Ti3AgAl4 (space group P2/m), neutral Al vacancy (next to 2 Ag, 4 Al and 6 Ti), 32-atom cell, from the pure elements; r2SCAN; formation enthalpy: 2.53 eV
Bi$_5$SbTe$_9$ (space group P3m1, trigonal), neutral Te monovacancy (V$_{Te}$) (site 5 of 9), 45-atom supercell, elemental reference states; HSE06+D3(BJ) (remark: doubtful: it includes the strain energy of another functional's geometry); formation enthalpy: 2.45 eV
MgS$_2$Te$_2$Zn$_3$ (space group Pm, monoclinic), neutral Zn monovacancy (V$_{Zn}$) (site 2 of 3), 32-atom supercell, elemental reference states; LDA; formation enthalpy: 2.38 eV
CaPPt (space group P2$_1$3, cubic), neutral O interstitial (O$_{i}$), 24-atom supercell, elemental reference states; PBEsol; formation enthalpy: -2.81 eV
TiZrCN (space group R3m), neutral Ti vacancy, 28-atom cell, from the pure elements; MACE-MPA-0 (machine-learned potential); formation enthalpy: 5.57 eV
Cu$_8$In$_3$Sn (space group Cm, monoclinic), neutral In monovacancy (V$_{In}$) (next to 12 Cu and 4 In), 36-atom supercell, elemental reference states; SG4 (remark: doubtful: it includes the strain energy of another functional's geometry); formation enthalpy: 1.03 eV
As$_2$AuCuK$_4$ (space group C2/m, monoclinic), neutral native Cu interstitial (Cu$_{i}$), 32-atom supercell, elemental reference states; PET-OMAD-S (machine-learned potential); formation enthalpy: 1.84 eV
MgSeTe$_3$Zn$_3$ (space group Cm, monoclinic), neutral Se antisite on the Te site (Se$_{Te}$) (next to 2 Mg and 2 Zn), 32-atom supercell, elemental reference states; AM05 (remark: doubtful: it includes the strain energy of another functional's geometry); formation enthalpy: -0.93 eV
Ba$_2$InO$_6$W (space group Fm$\bar{3}$m, cubic), neutral native W interstitial (W$_{i}$), 30-atom supercell, elemental reference states; r2SCAN+D3(BJ)-ATM (remark: doubtful: it includes the strain energy of another functional's geometry); formation enthalpy: 8.41 eV
Au$_5$GaSc$_6$ (space group C2/m, monoclinic), neutral Au monovacancy (V$_{Au}$) (12-fold site), 36-atom supercell, elemental reference states; PBEsol; formation enthalpy: 2.12 eV
GaPtSc$_4$Zn$_2$ (space group R$\bar{3}$m, rhombohedral), neutral Zn antisite on the Pt site (Zn$_{Pt}$), 32-atom supercell, elemental reference states; r2SCAN; formation enthalpy: 1.92 eV
AlHfPt (space group P31m, trigonal), neutral Pt monovacancy (V$_{Pt}$) (next to 6 Al and 3 Hf), 27-atom supercell, elemental reference states; rev-vdW-DF2 (remark: doubtful: it includes the strain energy of another functional's geometry); formation enthalpy: 3.49 eV